[PBEsol on HSE06 geometries] GaN, Li–Ca complex (Liᵢ–Ca_{Ga}), Q = +1, S = 1/2, point group ~Cs: net spin on all the Ca atoms = 0.04 electrons, net spin on all the Ga atoms = 0.00 electrons, net spin on all the Li atoms = 0.00 electrons, net spin on all the N atoms = 0.96 electrons